DFT results

r2SCAN+D3(BJ) predicts that realgar (AsS) (P21/c) (+1.8% shear strain between [010] and [001]) has a mean electron mass of 0.82 electron masses.

DFT (PBEsol) gives BaSrZrPbO6 (Pmmm, No. 47) (lattice parameters set to BaSrZrTiO6 values) a mean electron mass of 0.33 electron masses.

r2SCAN+D3(BJ)-ATM predicts that WMoS2Se2 (P-6m2, No. 187) has a mean electron mass of 0.41 electron masses.

DFT-LDA gives BaSrHf2O6 (Fm-3m, No. 225) (remark: doubtful: the cell's symmetry or starting geometry may have kept it from a lower structure) a mean electron mass of 0.45 electron masses.

DFT (PBEsol) gives Zr3SiO8 (Pmm2, No. 25) a mean electron mass of 0.56 electron masses.

DFT (PBEsol) gives Ta2O5 (Pmmn) (-1.5% uniaxial strain along [001], other dimensions held) a mean electron mass of 0.40 electron masses.

DFT (PBEsol) predicts that Sr2ZrHfO6 (Cm, No. 8) has a mean electron mass of 0.62 electron masses.

DFT (PBE) predicts that ZnHfO3 (R3c, No. 161) has a mean electron mass of 0.40 electron masses.

DFT-LDA predicts that Mo2SeS3 (P3m1) (+1.6% biaxial strain in the (0001) plane) has a mean electron mass of 0.59 electron masses.

r2SCAN+D3(BJ) predicts that ordered MoS1.5Te0.5 (P3m1, No. 156) (remark: doubtful: the gap is so narrow that the bands may be inverted) has a mean electron mass of 0.58 electron masses.

DFT (PBE) gives theta-Al2O3 (C2/m) (+2% biaxial strain in the (001) plane, other dimensions held) a mean electron mass of 0.36 electron masses.

r2SCAN+D3(BJ) gives ZrTiCl8 (P2) (+1.5% biaxial strain in the (001) plane) (remark: doubtful) a mean electron mass of 5.94 electron masses.

DFT (PBE) predicts that Lu2NbVO8 (I-4) (remark: doubtful) has a mean electron mass of 2.87 electron masses.

DFT-LDA gives ZrSi5N8 (I-4, No. 82) (+1.5% biaxial strain in (001), no Poisson relaxation) (remark: doubtful) a mean electron mass of 1.10 electron masses.

r2SCAN meta-GGA gives a 2D form of PbSe a mean electron mass of 0.14 electron masses.

GFN1-xTB (tight binding) gives W4S3Se4Te (Cm) (+1.6% uniaxial strain along [010], other dimensions held) (remark: doubtful) a mean electron mass of 0.70 electron masses.

DFT (PBEsol) gives Ge3Si3N8 (Pm) (+2% biaxial strain in the (010) plane, other dimensions held) a mean electron mass of 0.36 electron masses.

AM05 gives Li2RhScO4 (P-3m1, No. 164) (lattice parameters set to Li2RhAlO4 values) a mean electron mass of 0.84 electron masses.

WC predicts that Sr2ScNbO6 (I4/m) (+1.5% uniaxial strain along [100]) (remark: doubtful: the result may have an error that comes from the set-up or the analysis) has a mean electron mass of 0.76 electron masses.

DFT (PBE) predicts that orthorhombic MgSiN2 (Pna21, No. 33) (+1.6% biaxial strain in (001), no Poisson relaxation) has a mean electron mass of 0.33 electron masses.

DFT (PBE) gives ordered Hf0.5Zr0.5O2 (Pmmn, No. 59) (at 3 GPa) a mean electron mass of 0.90 electron masses.

SCAN gives ordered MgS0.5Se0.5 (Cm, No. 8) a mean electron mass of 0.25 electron masses.

r2SCAN meta-GGA predicts that Cd3Mg4O7 (Imm2, No. 44) (under uniaxial strain of -1% in the [010] direction) has a mean electron mass of 0.28 electron masses.

DFT (PBE) gives M'-type YTaO4 (remark: doubtful: the result may have an error that comes from the set-up or the analysis) a mean electron mass of 1.83 electron masses.